{"compound": "lithium silver gallium telluride Li7AgGa8Te16", "space_group": "P-4, tetragonal", "system": "interstitial hydrogen (H_i)", "method": "r2SCAN, against HSE06's band edges", "E_C − E_D [eV]": 1.17, "E_A − E_V [eV]": 1.12, "deepest defect transition level, from the nearer of the VBM and CBM [eV]": 1.12, "defect formation energy of interstitial hydrogen in the +1 charge state for E_F at the top of the valence band [eV]": 0.79}